Computed values

When Al substituting for Ge in YPt2Ge (Pnma) (1 in 8) is calculated with vdW-DF-cx, the average DOS within approximately ±0.4 eV of the Fermi level is 0.356 states/eV per atom.
We ran MS-PBEl on γ-molybdenum monocarbide and found that its average DOS within approximately ±0.4 eV of the Fermi level is 0.221 states/eV per atom.
We ran DFT (r2SCAN) on Fe<sub>12</sub>Ce<sub>2</sub>P<sub>7</sub> (P-6) and found that its average DOS within approximately ±0.4 eV of the Fermi level is 0.707 states/eV per atom.
We ran hybrid DFT (HSE06) on the Sb<sub>Mg</sub><sup>0</sup> defect (site 2 of 5) in Mg<sub>15</sub>Sb (P-6m2) (48-site supercell) and found that its average DOS within approximately ±0.4 eV of the Fermi level is 0.363 states/eV per atom.